First-principles data

[LDA] CuAuAg7 [P312] (remark: doubtful: it includes the strain energy of another functional's geometry): alloy formation enthalpy from the P-31m parent compounds Au2Ag7 and Cu2Ag7 = -7.111 meV/atom
[r2SCAN+D3(BJ)] ZrSnSe4 [Pmn21], Ta substituting for Zr, 1 in 4 (remark: doubtful): c-axis length = 12.41 Å